PBEsol run on BaMgS₂O₈ (P-3m1) finished: volume per atom = 14.0 A^3/atom
SG4 run on Ti₂N₂S (I4/mmm) finished: bulk modulus B = 145 GPa
rVV10 run on In₂Br₄ICl (Cm) finished: me* = 0.31 m0
r2SCAN run on zinc-blende GaN (F-43m), under 6 GPa pressure finished: computed bandgap = 2.31 eV [measured: GaN (cubic, F-43m) at ambient pressure: band gap 3.3 eV]
HSE06 run on NaIn₃P₂Te₂ (P-4m2), (001) plane strained biaxially by -2% finished: computed bandgap = 1.09 eV
r2SCAN+D3(BJ)-ATM run on Li₂InRhO₄ (lithium indium rhodium oxide) (P2/m) finished: me* = 0.98 m0
LAK run on YHfIrZn (F-43m) finished: enthalpy of formation = -0.61 eV per atom
HSE06 run on Al₃NP₂ (P6₃mc), under 5 GPa pressure finished: computed bandgap = 0.95 eV
r2SCAN+SOC run on GaAl₃N₂Sb₂ (P3m1) finished: volume per atom = 18.0 A^3/atom
PBEsol run on SrCaLa4C2Sn2 (I4/mmm) finished: bulk modulus B = 59 GPa
HSE06 run on rock-salt BaO (Fm-3m), -0.5% biaxial strain in the (001) plane finished: computed Eg^dir = 3.229 eV [measured: unstrained BaO (NaCl type, Fm-3m): smallest direct gap 3.98 eV (single crystal, 2 K, direct gap at X point)]
r2SCAN run on Ga₂AlN₃ (gallium aluminum nitride) (I-4m2), under uniaxial strain of -0.8% in the [110] direction (remark: without LO-TO splitting) finished: highest phonon wavenumber at q = 0 (without LO–TO splitting) = 759 cm-1